DFT results

1. amorphous InGaZnO4, O atom (bonded to 1 In and 2 Ga; 3.15 Å from the defect) at an O vacancy holding one H (charge +1; as H on metal; the missing O was bonded to 2 Ga and 1 Zn; nearest metals Ga at 1.8 Å, Zn at 1.8 Å, Ga at 2.9 Å, Zn at 3.8 Å and Ga at 3.9 Å): HSE06 on r2SCAN geometries (remark: such values missed their lab check; a learned potential made the glass) ¹⁷O QCC (C_Q) 5.89 MHz